DFT results

crystal & symmetry & system & method & result \\
\hline
Hf2VS2Se4 & P-3m1 & -0.8% uniaxial strain along [0001] & r²SCAN+rVV10 & density of states N(E) averaged over approximately E$_{F}$ ± 0.2 eV 0.244 states/eV per atom; spin polarization near the Fermi level 76.72 %; highest spin moment of any atom 1.433 μB; strain energy 0.178 meV atom⁻¹; axial stress under uniaxial loading (tensile positive) -0.287 GPa \\
Zn$_{3}$Se$_{2}$Te & P31m, trigonal & - & DFT-r2SCAN & hole effective mass (harmonic mean over directions) 0.303 m₀ \\
Co$_{3}$Al$_{2}$Si & P4/mmm, tetragonal & antiferromagnetic order between adjacent (100) planes & DFT-PBEsol & theoretical density 6.528 g/cm³; ⟨d$_{NN}$⟩ 2.390 Å \\
Cd$_{6}$Se$_{5}$Te & C2/m, monoclinic & at p = 2 GPa & DFT-PBEsol & density of states N(E) averaged over approximately E$_{F}$ ± 0.4 eV 0.278 states/eV per atom \\